Computed values

crystal; space group; system; experiment; theory; remark; result
GaAs; P3m1; -; GaAs (F-43m): band gap 1.5 eV (300 K); PBE0@PBE; -; "theoretical widest gap near the Fermi level 2.146 eV; theoretical gap between filled and empty levels 2.146 eV"
Ni2SbTe2; P63/mmc; (11-20) surface, 7.8 Å film; -; PBEsol; -; theoretical band gap 0.00 eV
Bi2O2Te; I4/mmm; (101) surface, 11.4 Å film; -; PBE; -; surface energy 0.45 J/m2
rhombohedral InAu₃O₂; R3̄m, No. 166; (0001) slab, 10.1 Å film; -; PBEsol; -; "mean distance to the nearest neighbour 2.079 Å; distance between the film's outermost nuclei 8.369 Å; shortest distance between two atoms 2.011 Å"
orthorhombic FeCo₂Pt; Pmmm, No. 47; Fe_Pt⁰, 32-atom cell, from the pure elements; -; r2SCAN+rVV10; doubtful: it includes the strain energy of another functional's geometry; formation energy 0.20 eV
WPb2; P6222; (0001) surface, 7.6 Å film; -; PET-OMAD-S (machine-learned potential); -; surface energy 0.63 J/m2
tetragonal Ba₂Pd₄P₂SbAs; I4mm, No. 107; -; -; PBE; -; "density 6.956 g/cm³; mean distance to the nearest neighbour 2.688 Å; lattice constant a 6.212 Å; lattice constant c 11.87 Å; mean distance from As to its 5 nearest neighbours 2.611 Å; mean distance from Sb to its 5 nearest neighbours 2.731 Å"
orthorhombic CuSe₂ (copper diselenide); Pnnm, No. 58; (100) slab, 12.7 Å film; -; r2SCAN; -; density of states within about 0.2 eV of the Fermi level 0.507 states/eV per atom